{"formula": "Ru at the Σ5 (310)[001] symmetric tilt grain boundary in fcc Cu", "case": "substituting for Cu, 4.95 solute atoms per nm²", "xc": "PBEsol", "remark": "the functionals differ on the solute's moment", "magnetic moment of the Ru solute [Bohr magnetons]": 0.00}